Calculated properties

[DFT (r2SCAN)] Ti2WAl (Fm-3m): electron-phonon resistivity at 300 K = 36 μΩ-cm